DFT results

Compound	Case	Method	Largest persistent d-electron local moment in the paramagnet [μB]	max. instantaneous d moment [μB]
fct CoPt	In at the Pt position, 6.25% In doping	PBEsol+DMFT	1.429	1.855